DFT results

Compound & Space group & Case & Method & Remark & Electron work function [eV] & expt. \\
\hline
W4As3Te2I3 & Pm & nanosheet, 1 layer & DFT-LDA & doubtful & 4.72 & - \\
RuB2 & - & (100)-oriented film, about 7 Å thick, with Co for the outermost Ru & DFT-LDA & - & 5.30 & - \\
CoPtGeSi & Pmc21 & (010) surface, 6.0 Å film & r2SCAN+rVV10 & - & 4.65 & - \\
BC8 Sn & - & (110) slab, 11.2 Å film, hydrogen-capped & DFT (PBEsol) & - & 4.38 & - \\
ReRu & R-3m & (10-10) slab, 6.3 Å film & RPBE & - & 4.42 & - \\
LiCoAs & P4/nmm & (001) slab, 12.1 Å film & DFT (PBEsol) & - & 2.97 & - \\
1T-PtSe2 & P-3m1 & nanosheet, 3 layers & rev-vdW-DF2 & - & 4.81 & - \\
SrAg2As2 & P4/nmm & (100) slab, 4.4 Å film & revPBE+D3(BJ) & - & 4.04 & - \\
RhCo2 & Immm & (001) slab, 15.4 Å film & DFT-LDA & - & 4.83 & - \\
NiCu5 & C2/m & (100) surface, 11.4 Å film & r2SCAN meta-GGA & - & 4.48 & - \\
MnP & - & (001) film, about 9 Å thick & DFT (PBE) & doubtful: a missing or small moment may come from starting with too little spin, or none & 5.28 & - \\
Ga & - & (010) film, about 12 Å thick, with Hg for the outermost Ga & PBE+D3(BJ) & - & 4.38 & - \\
TiVGe2Si2 & C2 & (100) slab, 8.3 Å film & DFT (PBEsol) & - & 4.33 & - \\
Pd4S & P-421c & (100) slab, 7.6 Å film & DFT (PBE) & - & 4.82 & - \\
RuNiGe4 & R-3m & (11-20) slab, 4.1 Å film & DFT (PBEsol) & - & 4.55 & - \\
B20 PtAl & P213 & (001) slab, 7.4 Å film & DFT (PBE) & - & 4.55 & - \\
TiNbSi4 & Amm2 & (010) slab, 7.0 Å film & DFT (PBE) & - & 4.54 & - \\
body-centered cubic Mo & - & (001) slab, 9.4 Å film & DFT-LDA & - & 4.19 & work function 4.4 eV (single crystal, (001) face) \\
Cu & Fm-3m & (110) surface, 6.2 Å film & DFT-LDA & - & 4.69 & work function 4.7 eV (fcc, (110) face) \\
NbZn3 & - & (111) film, about 9 Å thick, with Cd for the outermost Zn & DFT (PBE) & - & 4.28 & - \\
TiSi2 & - & (001)-oriented film, about 8 Å thick, with V for the outermost Ti & DFT (PBEsol) & - & 4.13 & - \\
D024 TiPd3 & P63/mmc & (0001) slab, 4.5 Å film & DFT (PBE) & - & 4.96 & - \\
CoFe & P21/m & (010) slab, 5.9 Å film & DFT (PBEsol) & - & 4.97 & - \\
WC-type MoN & - & (11-20) slab, 10.0 Å film & rev-vdW-DF2 & - & 4.36 & MoN (phase not stated): work function 5.33 eV (capacitor top electrode material) \\